With PBE0@PBE, we obtain for tetragonal C3 Pb1 Si2 (space group I-4m2) a computed band gap Eg of 2.5 eV.